Mo(110)-(2×1) with 0.5 ML of O in threefold hollow sites, C atom (bonded to H, 2 C and Mg; C-C 1.39 to 1.44 Å, C-Mg 2.40 Å) of intact adsorbed MgCp2, adsorbed at an areal density of 0.89/nm² by r2SCAN ΔSCF on r2SCAN+rVV10 geometries (remark: its lab check passed, but had no case like this; partly dissociated, with a bond stretched by over 18%) → core-level C 1s binding energy (from the Fermi level, calibrated to one measured line) 283.92 eV
amorphous InGaZnO4 (cooled at 3 K/ps), O atom (neighbours Ga at 2.02 Å (which has 5 O), In at 2.12 Å (5 O), In at 2.18 Å (6 O), Zn at 2.20 Å (5 O)), defect-free, quenched sample 3, 1 eV broadening, energy scale calibrated to ZnO's measured peak by r2SCAN with half a core hole (remark: such values missed their lab check; a learned potential made the glass) → onset of the O K-edge absorption (where the cross-section reaches 0.25 Mb) 531.54 eV, centroid of the O K-edge absorption (over 528 to 548 eV) 538.67 eV, peak energy of the O K-edge absorption (1st of 4 peaks) 533.8 eV, peak energy of the O K-edge absorption (2nd of 4 peaks) 536.0 eV, peak energy of the O K-edge absorption (3rd of 4 peaks) 537.3 eV, peak energy of the O K-edge absorption (4th of 4 peaks) 540.6 eV
PF3 adsorbed on P-precovered Ru(0001) with 5.9 P atoms per nm², lateral cell area: 1.02 nm² by rev-vdW-DF2 (remark: the surface itself rearranges; an adsorbed state may be short-lived) → net Bader charge on the adsorbate -0.07 e, work function change on adsorption 0.07 eV, highest harmonic wavenumber of the adsorbate 807 cm-1
Σ19 (116)[1-10] symmetric tilt grain boundary in fcc Ir by PBEsol (remark: not checked against measurements; the cut leaves faces that lie above the crystal's plain ones; may depend on the cell's size) → work of separation 5.48 J/m²
amorphous SiO2 surface carrying 4.1 × 10¹⁴ OH/cm², band of the symmetric Si-O stretch of O bonded to C and Si (mixed with the skeletal bend at Si bonded to C and three O; Si-C stretch of CH2 bonded to C and Si; one mode per cell) at the reacting site after the step O-H* + Si(nPr)(OMe)3 → O-Si(nPr)(OMe)2* + MeOH, A_cell = 1.5 nm² by rev-vdW-DF2 (remark: not checked against measurements; one small patch, and a learned potential made the glass; the product may have lower forms) → infrared intensity (per cell, field normal to the surface) 55 km/mol
clean Si(001)-2x1, Ge top layer, reaction Sb (adatom) + Ge (top layer) → Sb (top layer) + Ge (adatom) (an adatom's exchange into the top layer), lateral cell area of 2.36 nm² by HSE06-D3(BJ)//r2SCAN+rVV10 (remark: not checked against measurements) → activation barrier 0.81 eV, reverse barrier 0.87 eV
bare (0001) surface of α-Al2O3, C atom (bonded to 2 H, N and C; one of 4 alike) of intact adsorbed SiH2(NEt2)2, adsorbed at an areal density of 0.73/nm² by r2SCAN+rVV10 (remark: partly dissociated, with a bond stretched by over 18%) → shortest bond length C-H 1.09 Å, longest bond length C-H 1.10 Å, bond length C-N 1.49 Å, bond length C-C 1.52 Å, height above the adsorbate-free surface's top heavy atom 2.8 Å
a-In–Ga–Zn–O with cation ratio In:Ga:Zn = 1:2:1, In atom (bonded to 5 O; 2.44 Å from the defect) at an O vacancy (charge +2; the missing O was bonded to 1 In and 2 Ga; nearest metals Ga at 2.0 Å, In at 2.4 Å, Ga at 2.6 Å, Zn at 2.6 Å and In at 3.2 Å) by LAK on r2SCAN geometries (remark: such values missed their lab check, which had only other elements; a learned potential made the glass; includes a lasting rearrangement of the glass) → quadrupole coupling C_Q of ¹¹⁵In -245 MHz
polar orthorhombic (Pca21) HfO2 with Nd on 6.25% of the cation sites and compensating vacancies on 1.56% of the O sites, (111) film at -2% biaxial strain, one quasi-random Hf30Nd2O63 cell by r2SCAN+rVV10 (remark: not checked against measurements) → lattice constant a 5.211 Å, lattice constant b 5.016 Å, lattice constant c 5.071 Å
AlN(0001) surface terminated by NH2 on three quarters of the top Al and by NH3 on the remaining quarter, reaction N-H* + MoO2Cl2 → N-MoOCl2(OH)*, slab cell with a surface area of 1.00 nm² by ωB97M-V//r2SCAN+rVV10 (remark: not checked against measurements; other bonds change too; the polar slab has an unscreened field) → reaction energy (from the separated reactants to the adsorbed products, with the surface annealed) -1.13 eV
180°-twisted (antiparallel) SnSe2 bilayer whose stacking slides from AbC AcB to AbC BaC, biaxial strain ε = -2%, site order: bottom to top, uppercase = anion by rev-vdW-DF2 (remark: not checked against measurements; sensitive to the choice of valence shells) → energy of a shear domain wall (Frenkel-Kontorova model) 0.779 eV/nm, energy of a tensile domain wall (Frenkel-Kontorova model) 1.293 eV/nm, width of a tensile domain wall (Frenkel-Kontorova model) 5.51 nm
the gas-phase dissociative ionization e⁻ + AlCl(SH) → Al(SH) + Cl⁺ + 2 e⁻ by ωB97M-V//ωB97X-D3(BJ) (remark: not checked against measurements) → thermochemical threshold energy at 0 K 16.15 eV